Calculated properties

(101) surface of α-cristobalite SiO$_2$ with 4.9 Q³ silanols/nm², band of the antisymmetric B-Cl stretch of Cl bonded to B (mixed with the skeletal bend at B bonded to two Cl and O; one mode per cell) at the reacting site after the step O-H* + BCl3 → O-BCl2* + HCl, 1.6 nm² cell by r2SCAN+rVV10 (remark: not checked against measurements; the product may have lower forms) → per-cell infrared absorption intensity for light polarized normal to the surface 31 km/mol